Simulation summary

| Compound | Case | Functional | Remark | E<sub>b</sub> = [n E<sub>adatom</sub>/slab − E<sub>cluster</sub>/slab − (n − 1) E<sub>slab</sub>]/n [eV] | E<sub>detach</sub> (one atom to an isolated adatom) [eV] | ΔE per atom relative to bulk metal [eV] | E<sub>bind</sub> per atom, free-atom reference (positive = stable) [eV] |
|---|---|---|---|---|---|---|---|
| 3-atom Cu cluster on TiN(111) capped by 1 ML F occupying the N sites of the following layer | most stable structure located, not reacted with the substrate | RPBE | the same calculation in r2SCAN+rVV10 missed its lab check; a cluster changed between flat and heaped in this method; an idealized termination | 1.20 | 1.53 | 1.83 | 1.21 |